DFT results

When Ti on Al's site in CuAl2 (I4/mcm) is calculated with RPBE on r²SCAN geometries (remark: not checked against measurements), the E$_{sol}$(Ti), μ_Ti = E$_{bulk}$(Ti), μ_Al = E$_{bulk}$(Al) is -0.19 eV.
When H trapped at a vacancy in W (Im-3m) (H next to 5 W, including the vacancy's formation, H taken from H2 gas) is calculated with r²SCAN (remark: not checked against measurements; it has a very soft mode at the vacancy, so its vibrations are rough), the heat of solution with zero-point correction is 3.21 eV.
When a substitutional platinum impurity at the silicon site (PtSi) in Si2 Ti1 (Fddd) is calculated with PBEsol on r²SCAN geometries (remark: not checked against measurements), the E$_{sol}$(Pt), μ_Pt = E$_{bulk}$(Pt), μ_Si = E$_{bulk}$(Si) is 0.90 eV.
When one H2 molecule in a-SiCN:H with 39 at.% H (modeled as Si$_{36}$N$_{22}$C$_{28}$H$_{54}$) (site of lowest insertion energy in one supercell, nearest atom of the unperturbed glass 2.2 Å from its center, tightest contact H–H 2.17 Å) is calculated with r²SCAN+rVV10 (remark: not checked against measurements; the glass is a bond-switching model), the gas insertion energy E$_{ins}$ (w.r.t. the free gas, negative for binding) is -0.12 eV and the zero-point vibrational energy (ZPVE) correction to the solution energy is 0.07 eV.
When an extra Co atom in amorphous CaMgSi2O6 (charge +3, Fermi level at mid-gap, mean over cells' lowest sites) is calculated with HSE06 on r²SCAN geometries (remark: not checked against measurements; a learned potential made the glass), the solution energy relative to a free Co atom is -1.61 eV.
When Na on Al's site in NiAl (Pm-3m) is calculated with optB86b-vdW on r²SCAN geometries (remark: not checked against measurements), the E$_{sol}$(Na), μ_Na = E$_{bulk}$(Na), μ_Al = E$_{bulk}$(Al) is 2.81 eV.
We ran optB86b-vdW on r²SCAN geometries on zinc in an interstitial position (Zn$_{\mathrm{i}}$) in Mo1 Si2 (I4/mmm) (remark: not checked against measurements; may not be converged with the cell's size) and found that its impurity formation energy of Zn with μ_Zn = E$_{bulk}$(Zn) is 4.51 eV.
When aluminum in an interstitial position (Al$_{\mathrm{i}}$) in N1 V2 (P$\bar{3}$1m) is calculated with optB86b-vdW on r²SCAN geometries (remark: not checked against measurements), the impurity formation energy of Al with μ_Al = E$_{bulk}$(Al) is 5.13 eV.
When interstitial Ru in amorphous W$_4$N (relaxed from the largest voids, site-averaged) is calculated with PBEsol on r²SCAN geometries (remark: not checked against measurements; a learned potential made the glass), the E$_{sol}$ vs. bulk Ru is 0.91 eV.
When one CH4 molecule in hydrogenated amorphous carbon (a-C:H) with 36% H (modelled as C96H54) (at one cell's lowest site, centred 2.25 Å from the nearest atom of the undisturbed glass, closest contact H to H 1.80 Å) is calculated with PBE0-D3(BJ) on r²SCAN+rVV10 geometries (remark: not checked against measurements; the glass is a bond-switching model), the gas insertion energy E$_{ins}$ (w.r.t. the free gas, negative for binding) is 0.02 eV.
When one He atom in glassy Nb$_2$O$_5$ (at the minimum-energy site of one simulation cell, centre 3.05 Å from the closest atom of the guest-free glass, closest contact He···O = 3.06 Å) is calculated with r²SCAN on r²SCAN+rVV10 geometries (remark: not checked against measurements; a learned potential made the glass), the gas insertion energy E$_{ins}$ (w.r.t. the free gas, negative for binding) is -0.01 eV.
We ran RPBE on r²SCAN geometries on interstitial Al in Ta4N5 (I4/m) (remark: not checked against measurements) and found that its impurity formation energy of Al with μ_Al = E$_{bulk}$(Al) is 0.80 eV.